Calculated properties

formula & space group & case & functional & remark & result \\
\hline
ordered Ge0.25Si0.75O2 & Immm, no. 71 & neutral missing silicon atom (v_Si) (site 1 of 2), 48-atom cell & DFT (PBEsol) & doubtful: the moment doesn't fit the electron count, so bands are partly filled on this k-mesh & net spin moment of the cell 3.169 μB; largest spin moment on one atom 0.413 μB \\
Sc2SeTe2 & - & neutral missing tellurium atom (v_Te) in a sheet, 35-atom cell & WC & doubtful & net spin moment of the cell 0.496 μB; largest spin moment on one atom 0.071 μB \\
rock-salt CaSe & Fm-3m & As substituting for Se, 1 in 16 & DFT (PBEsol) & doubtful: the moment doesn't fit the electron count, so bands are partly filled on this k-mesh & net spin moment of the cell 0.775 μB; largest spin moment on one atom 0.198 μB \\
TiO2 (titanium dioxide) & P6222, no. 180 & aluminum-on-titanium substitution (Al_Ti), 1 in 9 & r2SCAN meta-GGA & - & net spin moment of the cell 1 μB; largest spin moment on one atom 0.167 μB \\
Ta2O5 (tantalum pentoxide) & C2/m, no. 12 & phosphorus-on-oxygen substitution (P_O) (site 1 of 3), 20% P & DFT (PBEsol) & doubtful & net spin moment of the cell 0.265 μB; largest spin moment on one atom 0.098 μB \\
MgGa2O4 (magnesium gallate) & R3m, no. 160 & neutral missing magnesium atom (v_Mg) (4-fold site), 28-atom cell & DFT (PBEsol) & - & net spin moment of the cell 2 μB; largest spin moment on one atom 0.450 μB \\
PbS (lead sulfide) & P63mc, no. 186 & antimony-on-sulfur substitution (Sb_S), 1 in 18 & rev-vdW-DF2 & doubtful & net spin moment of the cell 0.109 μB; largest spin moment on one atom 0.015 μB \\
rhodochrosite (manganese carbonate) & - & neutral interstitial oxygen (O_i), 40-atom cell & r2SCAN+rVV10 & - & net spin moment of the cell 0.000 μB; largest spin moment on one atom 4.238 μB \\
Zn2HfO4 & I41/amd & N substituting for O, 1 in 16 & DFT-LDA & doubtful & net spin moment of the cell 0.991 μB \\
2H-silicon carbide & P63mc, no. 186 & neutral missing carbon atom (v_C), 48-atom cell & r2SCAN meta-GGA & - & net spin moment of the cell 2 μB; largest spin moment on one atom 0.111 μB \\
ZrS2 (zirconium disulfide) & - & neutral missing sulfur atom (v_S) in a sheet, 36-atom cell & HSE06 hybrid DFT & - & net spin moment of the cell 0.000 μB; largest spin moment on one atom 0.000 μB \\
normal spinel magnesium orthostannate & - & vanadium-on-tin substitution, 1 in 4 & PBEsol+U & - & net spin moment of the cell 0.999 μB; largest spin moment on one atom 0.953 μB \\
GeO6Si2 & C2, no. 5 & gallium-on-silicon substitution (Ga_Si), 1 in 8 & PW91 & - & net spin moment of the cell 0.999 μB; largest spin moment on one atom 0.153 μB \\
C2SiZr & P3m1, no. 156 & vanadium-on-silicon substitution (site 2 of 2), 1 in 8 & DFT (PBEsol) & - & net spin moment of the cell 1 μB; largest spin moment on one atom 0.077 μB \\
CuPt-ordered In0.5Al0.5P & - & lead-on-indium substitution (Pb_In), 1 in 7 & DFT (PBEsol) & doubtful: the moment doesn't fit the electron count, so bands are partly filled on this k-mesh & net spin moment of the cell 0.635 μB; largest spin moment on one atom 0.076 μB \\
MgAl2H8 (magnesium alanate) & - & lead-on-aluminum substitution (Pb_Al) in a sheet, 1 in 8 & DFT (PBE) & doubtful: the moment doesn't fit the electron count, so bands are partly filled on this k-mesh & net spin moment of the cell 0.506 μB; largest spin moment on one atom 0.076 μB \\
Bi2CaMg2 & P-3m1, no. 164 & indium-on-magnesium substitution (In_Mg), 1 in 12 & DFT (PBEsol) & doubtful & net spin moment of the cell 0.197 μB; largest spin moment on one atom 0.030 μB \\
α-cadmium sulfate & Pmn21, no. 31 & phosphorus-on-oxygen substitution (P_O) (site 3 of 3), 1 in 16 & PBE+D3 & - & net spin moment of the cell 1 μB; largest spin moment on one atom 0.393 μB \\
CsAgO & I4/mmm & Pb substituting for Ag, 25% Pb & r2SCAN meta-GGA & - & net spin moment of the cell 1 μB; largest spin moment on one atom 0.372 μB \\
SnGe2N4 & Cc & Sb substituting for Ge (site 2 of 2), 1 in 8 & DFT-LDA & doubtful & net spin moment of the cell 0.072 μB; largest spin moment on one atom 0.015 μB \\
tetragonal FeTe & P4/nmm & neutral Fe vacancy, 32-atom cell & rVV10 & doubtful & net spin moment of the cell 27.71 μB \\
Bi2SeTe2 & R-3m, no. 166 & neutral selenium on the bismuth site (Se_Bi), 35-atom cell & HSE06 hybrid DFT & doubtful & net spin moment of the cell 1 μB \\
ordered In0.5Ga0.5AlO3 & R3, no. 146 & neutral missing indium atom (v_In), 40-atom cell & DFT (PBE) & - & net spin moment of the cell 2.999 μB; largest spin moment on one atom 0.420 μB \\
ordered ZnS0.5Se0.5 & R3m, no. 160 & neutral missing zinc atom (v_Zn) (next to 3 S and 1 Se), 28-atom cell & DFT-LDA & doubtful & net spin moment of the cell 0.000 μB \\